First-principles data

Within PBE0-D3(BJ)//ωB97X-D3(BJ), gaseous Fe(cod)⁻ (quartet, anion of: (1,5-cyclooctadiene)iron) (remark: the doublet is spin-contaminated, so the true gap may differ much; a ground state's spin is unsure; more diffuse functions might bind the anion more) is found to have a ΔEel(quartet → doublet) of 0.13 eV.